{"compound": "Bi-doped Ge (Fd-3m, 8.1×10²⁰ cm⁻³, 1.85 at.% substitutional Bi)", "system": "periodic arrangement of neutral dopant atoms, undoped bulk r2SCAN cell dimensions, without spin-orbit coupling, E_CBM evaluated at L", "method": "TASK on r²SCAN geometries", "remark": "the same calculation in HSE06 missed its lab check", "optical bandgap increase with EF raised rigidly in the undoped host bands to give the same electron count [eV]": 0.584, "rigid-band conductivity effective mass of the pure host at the same free-electron density [m0]": 0.171, "unscreened ħω_p (undoped host, rigid bands, same electron concentration) [eV]": 2.56}
{"compound": "dissociative electron attachment to gas-phase ZnF(NH2) producing ZnF⁻ and NH2", "method": "CCSD(T)//ωB97X-D3(BJ)", "remark": "not checked against measurements", "reaction threshold energy from thermochemistry at 0 K [eV]": 1.68}
{"compound": "copper at a Σ13 (431)[-111] symmetrical tilt grain boundary in body-centered cubic molybdenum", "system": "substitutional (Mo replaced), solute loading 0.99 atoms per nm²", "method": "PBEsol + Landauer transport", "remark": "the same calculation in r2SCAN missed its lab check on pure metals' clean boundaries; may not be converged", "segregation-induced change in GB specific resistance [fΩ m²]": 0.059, "RA [fΩ m²]": 0.830, "mean probability of electron backscattering at the interface [%]": 50.5, "Landauer conductance per unit cross-sectional area [×10¹⁵ S/m²]": 0.6082}
{"compound": "conversion of the adsorbates Al(CH3CH(CH2)CH3)3F and RuF4 into the adsorbates Al(CH3CH(CH2)CH3)2F and Ru(CH3CH(CH2)CH3)F4 on RuAl(100) terminated by aluminum", "method": "optB88-vdW//rev-vdW-DF2", "remark": "this method puts whole depositions too far uphill", "ΔEr (each adsorbed species calculated separately) [eV]": 0.13}
{"compound": "amorphous InGaZnO4 with 6.9 OH groups/nm²", "system": "surface O atom (bonded to H and Ga, and to Ga of the adsorbate; donating an H bond to O; 0.2 Å below the adsorbate-free surface's top heavy atom) beside intact adsorbed GaEt3, at a coverage of 0.86/nm²", "method": "r²SCAN+rVV10", "remark": "one small patch, and a learned potential made the glass; the surface is metastable, as it has a lower form", "length of the O–H bond [Å]": 0.98, "length of the O–Ga bond [Å]": 1.82, "surface–adsorbate O–Ga bond length [Å]": 2.07, "H···A contact length of the donated hydrogen bond (A = O) [Å]": 1.85}
{"compound": "the aqueous conversion of [Fe(C2H3O2)(H2O)5]²⁺ (octahedral, sextet, ligand bound by 1 carboxyl O) to [Fe(C2H4O2)(OH)(H2O)4]²⁺ (octahedral, sextet, ligand bound by 1 carboxyl O, protonated at carboxyl O)", "system": "balanced by liquid water; ligand, in any protonation state: acetate", "method": "ωB97M-V/SMD//B3LYP-D4 with no outer waters", "remark": "not checked against measurements", "standard free energy change ΔG° at 25 °C [kJ/mol]": 0.2}
{"compound": "pair of magnesium atoms replacing zinc at the 180-degree domain wall on (21-30) in wurtzite ZnO", "system": "IDB*, kink density 1 per 2.5 cells, wall displacement via kink migration, defect charge state q = 0, located at (0.333, 0.667, 0) and (-0.333, 0.333, -0.5) in the non-polar reference (parent) cell, wall coverage one per 89 Å²", "method": "HSE06 on r²SCAN+rVV10 geometries", "remark": "not checked against measurements", "overall barrier to wall passage through the defect, lower-barrier direction [eV]": 0.506, "ΔE_barrier for the DW to pass the defect, overall, harder direction [eV]": 0.507, "DW migration barrier, defect-free, same wall area [eV]": 0.486}
{"compound": "In2O3 in the amorphous phase", "system": "In atom (bonded to 7 O; to 6 O without the defect; 3.66 Å from the defect) at an O vacancy (charge 0; the missing O was bonded to 4 In; nearest metals In at 1.6 Å, In at 1.8 Å, In at 2.4 Å, In at 2.5 Å and In at 3.7 Å)", "method": "r²SCAN", "remark": "not checked against measurements; a learned potential made the glass; with the core hole its sign may differ", "initial-state indium 1s core-electron binding energy minus its mean value in the film without defects [eV]": 0.25, "In 1s binding energy shift without final-state effects, relative to the same atom in the absence of the defect [eV]": -0.02}
{"compound": "gaseous CH3C(CH3)NC(CH3)O", "system": "10 Pa in 100 Pa N2", "method": "unimolecular rate theory on CCSD(T)//PBE0-D3(BJ)", "remark": "the same calculation in ωB97M-V missed its lab check on main-group rates; faster routes may be missing", "upper-limit log10 k_tot (k_tot in s⁻¹), single-step unimolecular dissociation, all channels, 100 °C": -24.5, "upper-limit log10 k_tot (k_tot in s⁻¹), single-step unimolecular dissociation, all channels, 200 °C": -15.2, "upper-limit log10 k_tot (k_tot in s⁻¹), single-step unimolecular dissociation, all channels, 300 °C": -9.1, "upper-limit log10 k_tot (k_tot in s⁻¹), single-step unimolecular dissociation, all channels, 400 °C": -4.8, "T(k_tot,upper = 0.01 s⁻¹) for one-step unimolecular decomposition [°C]": 490}
{"compound": "scission of surface-bound CC(O)O into surface-bound CO2 and a carbon adatom on Cu(111)", "method": "rev-vdW-DF2", "d(C–C) at the saddle point for the bond being cleaved [Å]": 2.13, "magnitude of the TS imaginary frequency with the slab atoms held fixed [cm-1]": 329, "q_ads(TS), net Bader charge [e]": -0.84, "ΔZPE‡ (forward) [eV]": -0.04}
{"compound": "CaCu2Si2", "space_group": "#139", "method": "RPBE", "remark": "not checked against measurements", "electron-phonon coupling constant λ": 0.270, "transport e-ph coupling strength in the a direction, λtr,a": 0.271, "λtr along the c axis": 0.274, "Allen-Dynes logarithmic average phonon frequency [meV]": 21.3}
{"compound": "NiSi", "space_group": "#62", "system": "Ag impurity, Δμi ≤ 0 and vacancy E_f ≥ 0 as the only bounds on the rich limits, no limits from other compounds", "method": "r²SCAN", "remark": "this method missed its lab check; this route is in doubt", "equilibrium Ea for Ni-vacancy-assisted diffusion from the ground-state site, Ni-rich [eV]": 6.22, "activation energy for Si-vacancy-mediated diffusion at equilibrium under Ni-rich conditions, referenced to the most stable site [eV]": 2.14, "activation energy for Ni-vacancy-mediated diffusion at equilibrium under Si-rich conditions, referenced to the most stable site [eV]": 3.52, "equilibrium Ea for Si-vacancy-assisted diffusion from the ground-state site, Si-rich [eV]": 3.23}
{"compound": "Nb(CH3)3Cl on the Si-terminated (10-12) surface of NbSi2", "method": "rev-vdW-DF2", "remark": "some starts fell apart, so it may be short-lived", "q_Bader(ads) [e]": -0.87, "work function shift on adsorption at 1 adsorbate per 1.53 nm² [eV]": -0.41, "maximum harmonic vibrational wavenumber of the adsorbate [cm-1]": 3015}
{"compound": "Co(CO)3 adsorbed on Si-terminated CoSi2(111) precovered with 2.7 O per nm²", "system": "supercell area of 1.12 nm²", "method": "rev-vdW-DF2", "remark": "the surface itself rearranges", "d_min(Co–Si), adsorbate Co to surface Si [Å]": 2.36, "nearest-neighbour distance from adsorbate Co to surface Co [Å]": 2.62, "max. Co-C bond length (adsorbate) [Å]": 1.79, "C–O bond length in the adsorbate [Å]": 1.15}
{"compound": "anatase TiO2(101) without adsorbates", "system": "ligand transfer O* + SF4 → O-SF3* + F*, which hands F to a top Ti atom (originally bonded to 5 O), 1.55 nm² supercell", "method": "r²SCAN+rVV10", "remark": "not checked against measurements", "reaction energy relative to the separated reactants [eV]": -1.08, "ΔE (separated reactants → product, best site) [eV]": -1.18}
{"compound": "clean C54-TiSi2(001)", "system": "tetrakis(ethylmethylamido)hafnium adsorbed, surface cell area 1.57 nm²", "method": "RPBE//r²SCAN+rVV10", "remark": "not checked against measurements; includes a rearrangement of the surface; the slab has a lower form", "molecular adsorption energy, E(surface + molecule) − E(surface) − E(molecule) [eV]": 0.09}